Calculated properties

| crystal | symmetry | functional | CCSD(T) lattice energy [kJ mol⁻¹] |
|---|---|---|---|
| As<sub>4</sub>Se<sub>3</sub> | Pnma | CCSD(T) on pairs of molecules (with Hartree-Fock, MP2 and D4 for the rest) | 126 |
| N<sub>2</sub>S<sub>4</sub> | P4<sub>2</sub>nm | CCSD(T) on pairs of molecules (with Hartree-Fock, MP2 and D4 for the rest) | 87.8 |